DFT results

| formula | symmetry | system | functional | remark | result |
|---|---|---|---|---|---|
| α-cristobalite SiO2(101) with 4.9 single silanols per nm² | - | band of the symmetric Mo-Cl stretch of Cl bonded to Mo (one mode per cell) at the reacting site before the step O-MoCl4* + H2S → O-MoCl3(SH)* + HCl (earlier: MoCl5 binds at O-H and loses Cl as HCl), 1.6 nm² cell | r2SCAN+rVV10 | such values missed their lab check in r2SCAN+rVV10 | harmonic wavenumber 401 1/cm; harmonic frequency ω of the deuterated analog (D for H) 402 1/cm |
| amorphous In-Ga-Zn-O (In:Ga:Zn = 1:3:6) | - | metal with a share of the trapped electrons at an O vacancy holding one H (charge -1; with two electrons trapped on metals) | HSE06 ΔSCF on r2SCAN geometries | not checked against measurements; a learned potential made the glass; without the cell's charged background, about 0.2 eV higher per unit of positive charge; most sites may ionize in a larger cell; some sites include a lasting rearrangement of the glass; most sites are probably less stable than at charge +1 | Zn 2p BE shift vs. the defect-free film's Zn mean (average of 21 Zn sites) -0.20 eV; lowest Zn 2p chemical shift from the mean zinc binding energy in the defect-free film (21 sites where the atom is zinc) -0.89 eV; Zn 2p BE shift vs. the defect-free film's Zn mean (highest of 21 sites occupied by Zn) 0.33 eV |
| additional H atom in a-Ti47N33O20 | - | mean of per-cell values, equilibrium occupation probability of 0.5 for the minimum-energy site, ideal gaseous H2 | DFT (r2SCAN) | not checked against measurements; a learned potential made the glass | log₁₀(P_gas/1 bar) at T = 25 °C -10.6; log₁₀(P_gas/1 bar) at T = 100 °C -7.1; log₁₀(P_gas/1 bar) at T = 400 °C -0.8 |
| CoCp2 adsorbed on bare rutile TiO2(110) | - | undissociated, 0.87 molecules/nm² | r2SCAN+rVV10 | not checked against measurements; the gap nearly closes, so it's sensitive to the cell and method; depends on the slab's thickness | adsorbate binding energy Eb (more negative = stronger binding) -1.41 eV |
| regular O atom near the interface of SiO2 on Si0.5Ge0.5(001) strained to Si | - | 0.5 Å into the amorphous SiO2 from interface 2, total charge +1, reaction: H in a bond of the channel → H on the interface's O | HISS + transition-state theory with a kT/h prefactor | one path at one site in one model; more than one step, with one saddle converged; not checked against measurements | log10 of the forward rate constant (s⁻¹) from the ZPE-corrected barrier at 125 °C -6.8; log10 of the forward rate constant (s⁻¹) from the ZPE-corrected barrier at 400 °C 1.5; common logarithm of the zero-point-corrected back-reaction rate in s⁻¹ at 125 °C -2.0; common logarithm of the zero-point-corrected back-reaction rate in s⁻¹ at 400 °C 4.3 |
| diamond cubic Si | Fd-3m | Sn on Si's site next to Te on Si's site, in its lowest form at each charge | hybrid DFT (HSE06) | - | charge-state transition level (2+/+) referenced to the VBM 0.76 eV; pressure coefficient of ε(+2/+1) − EV -9 meV/GPa; pressure coefficient of the (+2/+1) transition level relative to the conduction band, as depth below the CBM -9 meV/GPa |
| niobium disilicide | No. 180 | rhenium interstitial migration | DFT (r2SCAN) | - | Q_Bader(Re), lowest-energy state -2.30 e; m_Re, lowest-energy state 0 μB; relaxation volume Ω_rel of the lowest-energy state 24.2 Å³; shortest Re–Si interatomic distance in the most stable configuration 2.25 angstrom; shortest Re–Nb interatomic distance in the most stable configuration 2.62 angstrom |
| amorphous In-Ga-Zn-O (In:Ga:Zn = 1:1:4) | - | O atom (bonded to 4 Zn; 3.43 Å from the defect) at an O vacancy (charge +2; the missing O was bonded to 4 Zn; nearest metals Zn at 1.9 Å, Zn at 2.0 Å, Zn at 2.2 Å, Zn at 2.5 Å and Zn at 3.4 Å) | DFT (r2SCAN) | such values missed their lab check; a learned potential made the glass; includes a lasting rearrangement of the glass; the sign means little, as η is near 1 | C_Q (e²qQ/h) of ¹⁷O -2.17 MHz; asymmetry parameter of the nuclear quadrupole interaction 0.92 |
| β-Si3N4 (0001) facet functionalized with NH2 at 6.0/nm² and NH at 6.0/nm² | - | C atom (in C4H10O2Sb; bonded to 2 H, O and C; one of 2 alike) of the adsorbed product of the step N-H* + Sb(OEt)3 → N-Sb(OEt)2* + EtOH, θ = 0.67 nm⁻² | HSE06 ΔSCF on r2SCAN+rVV10 geometries | not checked against measurements; the product may have lower forms; less sure, as electrons probably drifted into a level that the hole pulls down | core-level C 1s binding-energy shift (relative to C bonded to 2 H, O and C in gaseous Sb(OEt)3) -1.71 eV |
| Ru(OH)(a) → RuO(a) + H(a) on RuAl(110)-Al/Ru | - | - | r2SCAN+rVV10//rev-vdW-DF2 | the same calculation in rev-vdW-DF2 missed its lab check; the slab's lower magnetic state isn't used | Ea from the adsorbed reactant 1.12 eV |
| baddeleyite-type hafnium(IV) oxide | - | v_O–v_O, 3-fold Hf-coordinated O site (mean distance 2.08 Å) and 3-fold Hf-coordinated O site (mean distance 2.08 Å), total magnetic moment 1 μB for q = +3 and 0 μB for q = +2 | hybrid DFT (HSE06) | the pair isn't bound at some charges; the host also self-traps holes; such values missed their lab check | FWHM at 0 K of the luminescence from hole capture by a centre of charge +2 0.43 eV |
| product complex for the gas-phase ligand-exchange reaction InH2Cl + AlH3 → InH3 + AlH2Cl | - | calculated as a singlet | ωB97X-D3(BJ) | - | bond order (Mayer) of the additional H···Al bonding interaction between the reactants 0.57; net Hirshfeld charge on the first reactant moiety 0.01 e |
| amorphous GaZnO_x (Ga/Zn = 2/1) | - | Ga atom (bonded to 4 O; 3.96 Å from the defect) at interstitial H (charge -1; as H on metal; nearest metals Ga at 1.6 Å, Zn at 1.9 Å, Ga at 3.0 Å, Ga at 3.3 Å and Ga at 3.6 Å) | LAK on r2SCAN geometries | such values missed their lab check; a learned potential made the glass; usually not the lowest form at this charge; includes a lasting rearrangement of the glass | ⁷¹Ga QCC (C_Q) 11.7 MHz |
| bare GaAs(110) | - | band of the antisymmetric deformation of CH3 bonded to Si (mixed with the antisymmetric deformation of CH3 bonded to N; umbrella of CH3 bonded to N; 7 modes per cell) at the reacting site after the step SiMe3(NMe2) → SiMe3* + NMe2*, cell area 1.4 nm² | r2SCAN+rVV10 | the product may have lower forms | share of the assigned vibration in the band 78 % |
| non-crystalline TiSi2O6 | - | one He atom, most stable site in a single supercell, center 3.04 Å from the nearest unperturbed host atom, shortest guest–host distance d(He–O) = 3.03 Å | PBE0-D3(BJ) on r2SCAN+rVV10 geometries | not checked against measurements; a learned potential made the glass | energy of solution from the gas phase (negative if energetically favourable) -0.05 eV |
| CHOH adsorbed on Mo(110) precovered with 10.7 CO per nm² | - | 1.12 nm² cell | rev-vdW-DF2 | - | net charge of the adsorbed species by Bader analysis -0.50 e; adsorption-induced work function change -0.18 eV; highest harmonic wavenumber of the adsorbate 2812 1/cm |
| stibnite Sb2S3 | Pnma | interstitial P | hybrid DFT (HSE06) | a lower state may be missing; a charge may not be stable; this method missed its lab check | lowest thermodynamically stable charge state -3 e |
| 4H-carborundum | - | Mg_Si–C_i, quasi-cubic (k) Si site, total magnetic moment 1 μB for q = +1 and 0 μB for q = 0, metastable configuration for q = +1 | hybrid DFT (HSE06) | - | charge-state transition level (+/0) referenced to the VBM 0.23 eV; charge-state transition level (+/0) under the CBM 2.91 eV |
| (111) facet of In2O3 in the bixbyite structure, hydroxylated to 3.4 bridging OH per nm² | - | surface O atom (bonded to In, and to Sn of the adsorbate; accepting an H bond from O; 0.7 Å above the adsorbate-free surface's top heavy atom) beside the adsorbed product of the step O-H* + Sn(NMe2)4 → O-Sn(NMe2)3* + HNMe2, θ = 0.56 nm⁻² | HSE06 ΔSCF on r2SCAN+rVV10 geometries | its lab check passed, but had no case like this; the product may have lower forms | O 1s BE (vs. E_vac of the adsorbate-free surface, one-point calibration to experiment) 534.06 eV; O 1s core-level shift with respect to the substrate line 0.23 eV |
| rutile tin(IV) oxide | No. 136 | point defect Cr_Sn, charge +1, spin 1/2, about D2h symmetry, nucleus: O with 3 Sn at 2.04 to 2.09 Å, 3.79 Å from the atom with the most spin, mean of 4 alike | hybrid DFT (HSE06) | the ground state is unsure | ¹⁷O HFC principal value Aii (lowest in magnitude) -2.42 MHz; ¹⁷O HFC principal value Aii (second largest in magnitude) -2.56 MHz; principal component of A(¹⁷O) with the largest absolute value -4.84 MHz; A_iso^core(¹⁷O) 0.13 MHz |
| the reaction Ta(CH3)3Cl2* → Ta(CH2)(CH3)2Cl2* + H* on Si-terminated TaSi2(10-12) precovered with 6.5 CH3 per nm² | - | 1.53 nm² cell | harmonic transition-state theory on RPBE//rev-vdW-DF2 | the surface itself rearranges; the layer rearranges into a higher form than its reference, and a lower one may exist; a lower path, on which other bonds change too, may exist; may be too fast, as any rise to the separated fragments isn't counted; the reactant is unbound in this method, so this means little | log10(k1/s⁻¹), forward step, T = 200 °C -32.7; log10(k1/s⁻¹), forward step, T = 300 °C -25.6; log10(k1/s⁻¹), forward step, T = 400 °C -20.6 |
| TiSi2 | Fddd | free-standing 1.24 nm thick (111) film, with a the shortest axis and c the longest, 20 atomic layers, both faces Si-terminated and cut 0.28 Å above the next Si layer, with 4.4 O atoms/nm² adsorbed in an ordered layer on the top face, 300 K, current along [1-10] | PBEsol on rescaled r2SCAN geometries | not checked against measurements; partly reconstructed from the ideal cut; for the clean film: partly reconstructed from the ideal cut | fraction of the adsorbate-free film's ballistic conductance along the same lattice direction 0.940 |
| Nb5B6 | No. 65 | with b the longer of the a and b axes | RPBE | - | unit cell dimension a 3.173 angstrom; lattice constant b 22.9452 angstrom; length of lattice vector c 3.3263 angstrom |
| GaSb | F-43m | in biaxial tension in (111), equal strains in the plane, free along its normal | DFT (r2SCAN) | - | in-plane normal stress in the [1-10] direction at the highest stress (tensile positive, compressive negative) 9.37 GPa; normal stress σ acting in the plane at 90° to [1-10], at the highest point of the stress-strain curve (σ > 0 in tension) 9.37 GPa; shortest interatomic distance d(Ga–Sb) at the highest stress for pairs that were neighbours before straining 2.66 angstrom; d_max(Ga–Sb) at peak stress over pairs that are neighbors at zero strain 3.07 angstrom |
| clean Pt(111) | - | F atom (bonded to Pt of the surface; one of 2 alike) of reacted NF3 (split into FN (on Pt) and 2 × F (on Pt)), θ = 0.94 nm⁻² | r2SCAN on r2SCAN+rVV10 geometries | other products may be lower | Bader effective charge of fluorine in the ground state -0.55 e; atoms-in-molecules (AIM) charge on F with the core vacancy present and its charge counted 0.01 e; increase in the adsorbate's Bader electron population with the core hole (an overestimate of the charge transfer) 0.54 |
| reaction TaCp(CO)2* → TaCp(CO)* + CO* on N-terminated ε-TaN(10-11) | - | - | rev-vdW-DF2 | this method puts whole depositions too far uphill; a pose with a barely broken bond is lower | reaction energy for separately adsorbed reactants and products -0.47 eV |
| HfO2 (polar orthorhombic Pca2₁) doped with Y on 6.25% of the cation sublattice and charge-balanced by vacancies on 1.56% of O sites | - | film constrained in plane to the (111) net of the polar phase, biaxially strained by -2%, own lowest-energy orientation, alloy modeled by one Hf30Y2O63 SQS | r2SCAN+rVV10 | - | average Bader charge per Y atom 2.23 e; average Bader charge per Hf atom 2.72 e; average Bader charge per O atom -1.37 e |
| the aqueous oxidation of the Si-H bond of SiH2(SiH3)-H (a cluster model of silicon) by H2O2 with NH3 | - | 3 further explicit waters, etchant at 1 mol/L, its parts already together, multistep oxidation | r2SCAN-D4/SMD//B3LYP-D4 | this method missed its lab check | Gibbs energy of activation at 25 °C taken as the largest increase from the reactants or any preceding minimum 66.8 kJ mol⁻¹; log10 of the per-bond transition state theory rate in s⁻¹ at 25 °C with 1 M preformed etchant complex 1.1 |
| reaction Si2Cl6* → 2 SiCl3* on Co/Si-terminated CoSi(100) precovered with 20.5 Co per nm² | - | surface cell area 1.17 nm² | r2SCAN+rVV10//rev-vdW-DF2 | the same calculation in rev-vdW-DF2 missed its lab check on clean surfaces' barriers; the energy of spin polarization is rev-vdW-DF2's; the path may rise further; only an estimate, as no saddle converged; the slab's lower magnetic state isn't used; further bonds break past the saddle; the top lies below the separated reactants or products | transition-state energy referenced to the vapor-phase reactant -1.45 eV |
| amorphous InGaZnO4 with 6.9 OH per nm² | - | surface O atom (bonded to Zn and Ga, and to Zr of the adsorbate; 0.5 Å below the adsorbate-free surface's top heavy atom) beside reacted Zr(NEtMe)4 (turned into C12H33N4Zr (with H from the slab, on Ga and O)), coverage 0.43 per nm² | HSE06 ΔSCF on r2SCAN+rVV10 geometries | its lab check passed, but had no case like this; one small patch, and a learned potential made the glass; the surface is metastable, as it has a lower form; other products may be lower | O 1s BE (vs. E_vac of the adsorbate-free surface, one-point calibration to experiment) 534.39 eV; O 1s core-level shift with respect to the substrate line -0.14 eV |
| the gas-phase ion-pair formation e⁻ + Co(CO)2(NO)(py) → Co(CO)2(py)⁺ + NO⁻ + e⁻ | - | py: pyridine | B2GP-PLYP-D3(BJ)//ωB97X-D3(BJ) | not checked against measurements | thermochemical reaction threshold ΔE(0 K) 7.15 eV |
| C diffusion along the coincidence interface of Cu(111) with two sheets of 2H-MoS2 | - | 19:12 heterointerface supercell, azimuthal angle 6.6°, misfit strain of -0.2% and -0.2% accommodated in MoS2 | rev-vdW-DF2 | the same calculation in r2SCAN missed its lab check; an idealized interface | diffusion barrier of interstitial C along [-101] 0.86 eV; diffusion barrier of interstitial C along [1-21] 0.86 eV |